DFT results

r2SCAN+SOC predicts that MgO in P4/mmm has a mean electron mass of 0.41 electron masses. r²SCAN predicts that CdScS2Cl in P2/m has a mean electron mass of 0.34 electron masses. GGA-PBE gives PbZnSe2 in R3m a mean electron mass of 0.48 electron masses. WC predicts that BaMoSe4 in I4_1/a has a mean electron mass of 1.05 electron masses. GGA-PBE predicts that La4LuSc3O12 in P-1 (shear strain of +1.5% between the [010] and [100] directions) has a mean electron mass of 1.38 electron masses. GLLB-SC predicts that PbSnSSe in Amm2 (-3% strain applied along the [100] axis) has a mean electron mass of 0.22 electron masses. GGA-PBE gives SrPbTi2O6 in Amm2 (biaxial ε∥ = -1%, (001) plane) (remark: doubtful) a mean electron mass of 0.75 electron masses. GLLB-SC gives Sn3HfF10 in Pmmm a mean electron mass of 0.51 electron masses. GGA-PBE predicts that CaHgSnSe3 in P-6 (on the lattice of CaHgGeSe3) (remark: doubtful: the gap is so narrow that the bands may be inverted) has a mean electron mass of 2.12 electron masses. GGA-PBEsol predicts that SrHfTa2O8 in Cm (biaxial ε∥ = +0.75%, (001) plane) has a mean electron mass of 1.09 electron masses. GGA-PBE predicts that Al2AsSb in R3m has a mean electron mass of 0.08 electron masses. revPBE+D3(BJ) predicts that an atomically thin sheet of Sb2S3 (diantimony trisulfide) (strained +1.6% along both in-plane axes) has a mean electron mass of 0.24 electron masses. r²SCAN gives CaMnS2 in I4_1/amd a mean electron mass of 0.58 electron masses. GGA-PBEsol gives HFeO2 in P-1 a mean electron mass of 4.73 electron masses. GGA-PBE gives La2BiAlO6 in P-6m2 a mean electron mass of 0.59 electron masses. GGA-PBE predicts that YInAlN3 in P2_1 (shear strain of +1.2% between the [100] and [010] directions) has a mean electron mass of 0.39 electron masses. GGA-PBE predicts that wurtzite-derived magnesium germanium nitride has a mean electron mass of 0.24 electron masses. r²SCAN predicts that h-boron nitride in P6_3/mmc (+2% biaxial strain in (0001), no Poisson relaxation) has a mean electron mass of 0.54 electron masses. GGA-PBE predicts that cubic double perovskite Cs2NaBiF6 has a mean electron mass of 2.71 electron masses. GGA-PBE gives Mg2Cd3Hg3S8 in P222 (at the lattice parameters of Mg2Cd3Hg3Se8) a mean electron mass of 0.09 electron masses. GGA-PBE predicts that Cu2InGaO4 in P-3m1 has a mean electron mass of 0.47 electron masses. LDA+U gives TlRbNiF4 in I4mm (remark: doubtful) a mean electron mass of 1.96 electron masses. GGA-PBE predicts that CdZnSSe in Pmm2 has a mean electron mass of 0.10 electron masses. TPSS gives Sc2In2GaN5 in R3m (biaxial ε∥ = +1.5%, (0001) plane) a mean electron mass of 0.20 electron masses. GGA-PBEsol predicts that HfZrGeO6 in P3m1 (remark: doubtful) has a mean electron mass of 1.09 electron masses. r²SCAN predicts that MgIn2HfO6 in P-3m1 has a mean electron mass of 0.33 electron masses. GGA-PBE predicts that B3NPAs in P3m1 has a mean electron mass of 0.32 electron masses. GGA-PBEsol gives Al3PAsSb in P3m1 a mean electron mass of 0.33 electron masses. r²SCAN predicts that 8H-zinc monosulfide has a mean electron mass of 0.20 electron masses. When ZnS (phase not stated) is measured, the electron mass is 0.28 m_e (at Γ). GGA-PBEsol predicts that RbClF2 in R-3m (remark: doubtful) has a mean electron mass of 2.60 electron masses. rev-vdW-DF2 gives ZrSi2O6 in C2 a mean electron mass of 0.57 electron masses. GGA-PBEsol gives Pb2HfTiO6 in Imm2 a mean electron mass of 0.85 electron masses.